{"formula": "zirconium tungsten oxide ZrWO4", "sg": "Pc", "xc": "optB88-vdW", "remark": "doubtful: it includes the strain energy of another functional's geometry", "enthalpy of mixing ΔH_mix from the P21/c end members ZrO2 and WO2 [meV per atom]": 55.32}